Calculated properties

Co3Ni3Cu [No. 8], fixed Co3Pt3Cu cell; DFT-r2SCAN; mean distance to the nearest neighbour: 2.582 Å; mean distance from the Ni site to its 12 nearest neighbours: 2.644 Å
KAgC2N2 [R-3m], -3% uniaxial strain along [1-100], other dimensions held; DFT-PBEsol; mean distance to the nearest neighbour: 1.581 Å; shortest distance from Ag to its first shell of neighbours: 2.004 Å; longest distance from Ag to its first shell of neighbours: 2.004 Å